When an O atom (bonded to 1 Ga and 3 Zn; 2.66 Å from the defect) at an O vacancy holding two H (charge 0; as two H on metals; the missing O was bonded to 4 Zn; nearest metals Zn at 2.0 Å, Zn at 2.1 Å, Zn at 2.4 Å, Zn at 2.8 Å and Zn at 2.9 Å) in amorphous GaZnO_x (Ga/Zn = 1/5) is calculated with LAK on r²SCAN geometries (remark: such values missed their lab check; a learned potential made the glass; includes a lasting rearrangement of the glass), the nuclear quadrupole coupling constant C_Q of ¹⁷O is 2.62 MHz. When the reaction CCHCHCC* → CHCHC* + C2* on Al-terminated D0₂₃-ZrAl3(110) is calculated with rev-vdW-DF2 (remark: not checked against measurements), the reaction energy E_rxn, non-interacting separate adsorbates is 0.45 eV. We ran r²SCAN on the Cu_Ta–V_Ta center in rocksalt TaC (in the lowest-energy configuration along its migration path) (remark: a rival form or path lies close; not checked against measurements) and found that its minimum principal component of the elastic dipole tensor (positive = expansive) is -9.0 eV, its intermediate principal elastic dipole component (sign convention: positive = expansive) is -4.2 eV and its largest eigenvalue of the defect force-dipole tensor (positive when the defect expands the lattice) is -3.7 eV. We ran rev-vdW-DF2 on an ordered monolayer of the silanetriol C7H10O3Si (O-H* + R-Si(OH)3 → O-Si(OH)2R* + H2O, R = benzyl) on α-quartz SiO2(0001) with 9.7 geminal silanols per nm² (3.25 molecules per nm², 2 per cell) (remark: this kind of calculation missed its lab check; such changes were mostly too negative; the silanes aren't cross-linked) and found that its coating-induced vacuum level shift without band bending is -0.62 eV. When Si substituting for Hf near the a-HfO2/a-In3GaZn2O8 interface (a-HfO2 side, 2.5 Å from interface 1, site with 8 O nearest neighbors) is calculated with r²SCAN (remark: one site in one model; a metastable level in HSE06; the glass itself may hold the carrier; not converged with the cell's size; the same calculation in HSE06 missed its lab check), the trap energy E_T − E_V for the +1/0 transition, with respect to the a-In3GaZn2O8 valence band is 0.07 eV. We ran HSE on a V_O–F complex near the Ge(001)/Al2O3 interface (0.4 Å inside the amorphous Al2O3 layer from interface 1, the top (001) Ge face) (remark: one site in one model; includes a wider rearrangement of the stack; the carrier is trapped on other atoms nearby; its rebonding leaves an atom further out short of a bond; its depth differs with its charge; not checked against measurements) and found that its E_b(F) at constant q = -1 (vs. free F atom, E_b > 0 means bound) is 4.97 eV. We ran ωB97M-V//r²SCAN+rVV10 on the reaction Cu* + Cl* + CH3SH(g) → Cu(SCH3)* + HCl(g) at a top Cu atom (originally bonded to 3 Cl) on CuCl(110) (1.60 nm² cell) (remark: not checked against measurements; the whole slab distorted, so it may not be the real surface) and found that its reaction energy of the ligand uptake step is -0.25 eV. We ran r²SCAN+rVV10 on the etch step (*Si)2(*SiH)Si• + COF2(g) → (*Si)2(*SiH)SiF + COF(g) (the dangling bond taking F from COF2) on H/Si(100)-(2×1) with H-Si-Si-H dimers (1.18 nm² surface cell) and found that its new Si-F bond length in the product is 1.62 Å. We ran DD-r²SCAN on vanadium (V, which isn't a vacancy) on Ga's site in zinc-blende GaAs (space group F-43m) (in its lowest form at each charge) and found that its diagonal component of the isotropic elastic dipole tensor, P_11 = P_22 = P_33 (charge state 0, positive for lattice expansion) is 1.1 eV. We ran r²SCAN+rVV10 on a slab model of the orthorhombic Pca21 Hf0.5Zr0.5O2 (101) surface (free-standing, 8 cation layers) (polarization along the c axis, alternating Hf/Zr layers, coverage of 3 NH3 per 37 Å² on each surface) (remark: not checked against measurements; it may have no barrier to the lower form; only metastable) and found that its average cation–NH2 bond length for 1-fold coordinated NH2 on the positive polar surface is 2.13 Å, its average Bader charge of NH2 coordinated to 1 cation on the positively polarized surface is -0.65 e, its mean Bader charge of NH3 bound to no cations (at the polarization's positive face) is 0.01 e, its average cation–NH3 bond length for 1-fold coordinated NH3 on the positive polar surface is 2.39 Å, its average Bader charge of NH3 coordinated to 1 cation on the positively polarized surface is 0.04 e and its mean bond length of oxygen with 3 cation neighbours on the positively polarised face is 2.12 Å. When an N vacancy with added 2 F near the interface of Si3N4 on the polar faces of GaN (1.4 Å into the amorphous Si3N4 from interface 2, the N face, (000-1), of GaN against Si3N4) is calculated with r²SCAN (remark: one site in one model; the same calculation in HSE06 missed its lab check), the defect transition level (+1/-1) above E_V of GaN is 1.68 eV. When an O atom (bonded to 4 Zn; 2.56 Å from the defect) at interstitial H (charge -1; as H on metal; nearest metals Zn at 1.6 Å, In at 2.2 Å, Zn at 2.4 Å, Zn at 3.1 Å and In at 3.3 Å) in amorphous InZnO_x (In/Zn = 1/2) is calculated with LAK on r²SCAN geometries (remark: such values missed their lab check; a learned potential made the glass; usually not the lowest form at this charge), the nuclear quadrupole coupling constant C_Q of ¹⁷O is -1.92 MHz. When an O atom (bonded to 2 In and 1 Ga; to 2 In and 2 Ga without the defect; 3.25 Å from the defect) at interstitial H (charge +1; as a hydroxyl; nearest metals In at 2.6 Å, Ga at 2.6 Å, In at 2.7 Å, In at 2.8 Å and In at 3.5 Å) in amorphous In-Ga oxide (In:Ga = 2:1) is calculated with r²SCAN (remark: such values missed their lab check; a learned potential made the glass), the nuclear quadrupole coupling constant C_Q of ¹⁷O is 3.33 MHz and the η (EFG) is 0.25. We ran HSE on Cd_C in C (space group Fd-3m) (charge -1, spin 1/2, about C3v symmetry, nucleus: C with 4 C at 1.49 to 1.56 Å, 1.49 Å from the atom with the most spin, mean of 3 alike) and found that its A(¹³C) principal value (smallest in magnitude) is -17.8 MHz, its principal ¹³C hyperfine coupling constant of intermediate magnitude is -19.9 MHz, its largest-magnitude principal value of the ¹³C hyperfine tensor is -21.7 MHz and its core contribution to A_iso(¹³C) is 1.65 MHz. We ran r²SCAN+rVV10 on the band of the rock of CH3 bonded to Sn (the lower in wavenumber of 2 such; 3 modes per cell) at the reacting site before the step O-SnMe3* + H2O → O-SnMe2(OH)* + CH4 (earlier: SnMe4 binds at O-H and loses Me as CH4) on amorphous InGaZnO4 surface with 6.9 OH groups per nm² (cell area 1.2 nm²) (remark: such values missed their lab check in r2SCAN+rVV10; one small patch, and a learned potential made the glass) and found that its lower end of the band's harmonic frequency range is 697 1/cm and its highest harmonic frequency in the band is 737 1/cm. When F at the Σ9 (221)[1-10] symmetric tilt grain boundary in fcc Ir (1.13 solute atoms per nm²) is calculated with RPBE (remark: the same calculation in r2SCAN missed its lab check), the energy change on moving the solute from its most stable bulk Ir site to the most stable segregation site (negative if bound) is -1.66 eV.